Simulation summary

Calculations on tetrakis(tert-butoxo)hafnium adsorbed on a full inhibitor layer of bis(dimethylamino)dimethylsilane (bound by SiMe2(NMe2)2 + H* → SiC4H12N* + C2H7N; 2.1 per nm²) on a-SiO₂ (4.1 OH/nm²) (in-plane cell area 1.45 nm², pressure of the gas 10 Pa) with transition-state theory on ωB97M-V//r2SCAN+rVV10 (remark: not checked against measurements; crowded by its periodic images; one patch of a glass that a learned potential made; the slab has a lower form; with estimated vibrations) yield a log10 of the equilibrium fractional coverage by the intact molecule at 250 °C, ignoring reactions of -7.5.